Computed values

When O8 Sc1 Ta2 Y1 [P1, #1] is calculated with MACE-MPA-0 (machine-learned potential), the Voigt–Reuss–Hill shear modulus is 54.28 GPa, the E$_{VRH}$ is 141.2 GPa, the Γ-point frequency of the computational cell's topmost phonon branch is 793.0 cm-1, the Poisson's ratio (Voigt–Reuss–Hill average) is 0.301, the v$_{L}$ (polycrystal) is 5.184 km s⁻¹ and the S-wave velocity of the polycrystalline material is 2.765 km s⁻¹.
We ran rev-vdW-DF2 on TaMoN2 [P63/mmc] and found that its N(E) within ~0.2 eV of E$_{F}$ is 0.272 states/eV per atom.